DFT results

crystal & space group & system & theory & remark & result \\
\hline
orthorhombic BaAg$_2$ZrTe$_4$ & Cmm2 & - & vdW-DF-C09 & - & volume per atom 31.7 A^3/atom \\
hexagonal TaTi$_2$C$_2$Si & P$\bar{6}$m2 & - & AM05 & doubtful: the average over energy may be far from the value at the Fermi level itself, and can even change the other way & electronic DOS in a window of about ±0.4 eV centered on the Fermi energy 0.359 states/eV per atom \\
monoclinic BaPCl & Cc & -3% (001) biaxial strain & HSE06@PBE & - & calculated smallest direct gap 1.750 eV \\
monoclinic SrNb$_2$C$_2$ & P2/m & +2% (010) biaxial strain, out-of-plane dimension fixed & r2SCAN & - & electronic DOS in a window of about ±0.2 eV centered on the Fermi energy 0.538 states/eV per atom; E(ε) − E(0) 13.95 meV per atom; mean in-plane normal stress in the tension-positive convention 5.989 GPa \\
Cd3Cu3P4 & P-42m & - & PET-OMat-S (machine-learned potential) & without LO-TO splitting & highest optical phonon frequency at Γ 307 1/cm \\
tetragonal KMgAs & P4/nmm & +3% (100) biaxial strain & GW (G₀W₀@LDA) & - & calculated energy band gap 1.31 eV \\
hexagonal CdIn$_2$SiO$_6$ & P$\bar{6}$m2 & - & MACE-MPA-0 (machine-learned potential) & without LO-TO splitting & highest optical phonon frequency at Γ 1006 1/cm \\
rhombohedral Ba$_2$LaTaO$_6$ & R$\bar{3}$ & - & PET-OMAD-S (machine-learned potential) & - & volume per atom 16.1 A^3/atom \\
trigonal ordered Si$_{0.5}$Ge$_{0.25}$Sn$_{0.25}$ & P3m1 & +0.8% (11$\bar{2}$0) biaxial strain & PBEsol & - & volume per atom 24.0 A^3/atom \\
tetragonal Ir$_2$Pd & I4/mmm & +1.6% (001) biaxial strain & LDA & - & electronic DOS in a window of about ±0.2 eV centered on the Fermi energy 1.253 states/eV per atom; mean magnitude of the group velocity on the Fermi surface 4.209 10⁵ m/s \\
4H-carbon & - & under uniaxial strain of +1.6% in the [0001] direction & PET-OMat-S (machine-learned potential) & - & E(ε) − E(0) 5.331 meV per atom; σ (uniaxial, tension positive) 18.30 GPa \\
orthorhombic SrYIr$_4$C$_4$ & F222 & at p = 8 GPa & PBEsol & - & calculated energy band gap 0.00 eV \\
tetragonal Eu$_2$Cu$_2$Cd & P4/mbm & - & PBE+U & - & magnetization M 2.91 μ_B/atom \\
tetragonal ordered Sc$_{0.5}$In$_{0.25}$Al$_{0.25}$N & I$\bar{4}$m2 & - & PET-MAD-S 1.6 (machine-learned potential) & - & wavenumber of the lowest-lying optical phonon at the Brillouin zone centre (negative if imaginary) -160.5 1/cm \\
BaSrHf2O6 & Imm2 & - & PBE & without LO-TO splitting & highest optical phonon frequency at Γ 790 1/cm \\
calcium ferrite-type NaMn$_2$O$_4$ & - & - & r2SCAN & - & magnetization M 1.00 μ_B/atom \\